{"formula": "perovskite CaTiO3 supercell of 8 formula units with 1 Ti replaced by Ga and 1 H added interstitially", "case": "most stable configuration found, fully relaxed, P1 symmetry, pseudocubic a ≤ b ≤ c", "xc": "DFT (LDA)", "remark": "not checked against measurements", "a-axis length [angstrom]": 3.768, "cell length b [angstrom]": 3.776, "c [angstrom]": 3.780, "cell volume per formula unit [Å^3]": 53.77, "average bond angle at anions shared by neighboring octahedra [deg]": 152.2, "largest absolute difference between a cell angle and 90° [deg]": 1.6}
{"formula": "aqueous half-reaction [Ir(OH)6]²⁻ + e⁻ ⇌ [Ir(OH)6]³⁻", "xc": "r²SCAN-D4/SMD//B3LYP-D4 with 12 explicit outer waters", "remark": "the method's mean absolute error on like measurements is 0.30 V", "E° vs SHE [V]": -0.59}
{"formula": "clean AlN(10-10) surface", "case": "reaction N2H4(g) → N2H3* + H* (dissociative adsorption; N2H3 goes to the Al atom and H to the N atom) at two bonded surface atoms (bare Al and bare N), A = 1.23 nm² per surface cell", "xc": "RPBE//r²SCAN+rVV10", "remark": "not checked against measurements", "precursor-state adsorption energy before reaction (negative = bound) [eV]": -1.80, "E(product) − E(separated reactants) [eV]": -2.78}
{"formula": "the gas-phase ion-pair formation e⁻ + MoO2(Me-amd)2 → MoO2(Me-amd)⁺ + Me-amd⁻ + e⁻", "case": "Me-amd: N,N'-dimethylacetamidinato", "xc": "r²SCAN-D4//ωB97X-D3(BJ)", "remark": "not checked against measurements", "thermochemical threshold Eth(0 K) [eV]": 8.39}